DFT results

compound & symmetry & functional & remark & energy of formation [eV per atom] \\
\hline
Ti$_{4}$VC$_{2}$N$_{3}$ & R3m & TM & doubtful: it includes the strain energy of another functional's geometry & -1.4 \\
Zr$_{2}$HgSn & P4/mmm & PBEsol & - & -0.4 \\